Computed values

Calculations on HfZrCAs in P3m1 with r²SCAN yield a phonon-limited resistivity at 300 K of 110.5 μΩ cm.